First-principles data

We ran PBEsol on rescaled r²SCAN geometries on a suspended 0.56 nm diameter [100]-oriented nanowire of MoSi$_2$ (I4/mmm, No. 139) (6 atoms per repeat, as Mo2Si4, 300 K, current along the wire) (remark: not checked against measurements; partly reconstructed from the ideal cut; very sensitive to the Fermi level) and found that its ballistic conductance at -0.2 eV relative to the Fermi level is 3.37 G₀, its ballistic conductance at -0.1 eV relative to the Fermi level is 2.06 G₀, its ballistic conductance at +0.1 eV relative to the Fermi level is 1.99 G₀ and its ballistic conductance at +0.2 eV relative to the Fermi level is 3.97 G₀.

We ran RPBE on rescaled r²SCAN geometries on a suspended 0.62 nm diameter [110]-oriented nanowire of CoSi$_2$ (Fm-3m, No. 225) (9 atoms per repeat, as Co3Si6, 300 K, current along the wire) (remark: not checked against measurements; functionals differ widely on its moments; the k-mesh may miscount a channel) and found that its ballistic conductance at -0.2 eV relative to the Fermi level is 2.90 G₀, its ballistic conductance at -0.1 eV relative to the Fermi level is 2.54 G₀, its ballistic conductance at +0.1 eV relative to the Fermi level is 3.77 G₀ and its ballistic conductance at +0.2 eV relative to the Fermi level is 2.76 G₀.

When a free-standing 1.52 nm diameter [110] nanowire of Au (Fm-3m) (30 atoms per repeat, 300 K, current along the wire) is calculated with PBEsol + non-self-consistent spin-orbit coupling on rescaled r²SCAN geometries (remark: not checked against measurements), the ballistic conductance at -0.2 eV relative to the Fermi level is 21.8 G₀, the ballistic conductance at -0.1 eV relative to the Fermi level is 21.3 G₀, the ballistic conductance at +0.1 eV relative to the Fermi level is 20.7 G₀ and the ballistic conductance at +0.2 eV relative to the Fermi level is 20.2 G₀.

We ran PBEsol + non-self-consistent spin-orbit coupling on rescaled r²SCAN geometries on a free-standing 1.06 nm diameter [010] nanowire of RhSi (Pnma) (20 atoms per repeat, as Rh10Si10, 300 K, current along the wire) (remark: not checked against measurements; partly reconstructed from the ideal cut) and found that its ballistic conductance at -0.2 eV relative to the Fermi level is 5.63 G₀, its ballistic conductance at -0.1 eV relative to the Fermi level is 5.84 G₀, its ballistic conductance at +0.1 eV relative to the Fermi level is 5.71 G₀ and its ballistic conductance at +0.2 eV relative to the Fermi level is 5.55 G₀.

When a suspended 1.64 nm diameter [111]-oriented nanowire of Mo (Im-3m, No. 229) (37 atoms per repeat, 300 K, current along the wire) is calculated with r2SCAN meta-GGA (remark: not checked against measurements; the k-mesh may miscount a channel), the ballistic conductance at -0.2 eV relative to the Fermi level is 33.2 G₀, the ballistic conductance at -0.1 eV relative to the Fermi level is 34.9 G₀, the ballistic conductance at +0.1 eV relative to the Fermi level is 35.3 G₀ and the ballistic conductance at +0.2 eV relative to the Fermi level is 40.5 G₀.

We ran PBEsol + non-self-consistent spin-orbit coupling on rescaled r²SCAN geometries on a suspended 0.46 nm diameter [10-10]-oriented nanowire of TaN (P-6m2, No. 187) (8 atoms per repeat, as Ta4N4, 300 K, current along the wire) (remark: not checked against measurements; partly reconstructed from the ideal cut; gapped, so only thermal carriers conduct and the value is very unsure) and found that its ballistic conductance is 0.000 G₀, its area-specific ballistic conductance G$_{bal}$/A is 0.000 ×10¹⁵ S/m², its conductance per unit cross section relative to bulk in the ballistic limit is 0.0007 and its conductivity relative to bulk at the same constant relaxation time is 0.0002.

We ran PBEsol on rescaled r²SCAN geometries on a suspended 0.76 nm diameter [100]-oriented nanowire of TiSi (Pnma, No. 62) (20 atoms per repeat, as Ti10Si10, 300 K, current along the wire) (remark: not checked against measurements; functionals differ widely on its moments; gapped, so only thermal carriers conduct and the value is very unsure) and found that its ballistic conductance is 0.659 G₀, its area-specific ballistic conductance G$_{bal}$/A is 0.114 ×10¹⁵ S/m², its conductance per unit cross section relative to bulk in the ballistic limit is 0.449 and its conductivity relative to bulk at the same constant relaxation time is 0.0998.

We ran RPBE on rescaled r²SCAN geometries on a suspended 1.51 nm diameter [110]-oriented nanowire of Ag (Fm-3m, No. 225) (30 atoms per repeat, 300 K, current along the wire) (remark: not checked against measurements) and found that its ballistic conductance is 22.3 G₀, its area-specific ballistic conductance G$_{bal}$/A is 0.920 ×10¹⁵ S/m², its conductance per unit cross section relative to bulk in the ballistic limit is 1.06 and its conductivity relative to bulk at the same constant relaxation time is 0.945.